With HSE06, we obtain for a (10-11) slab of rhombohedral Mg3Au2Ag2 (R-3m, rhombohedral) (t_film = 11.7 Å) a work function Φ of 3.6 eV.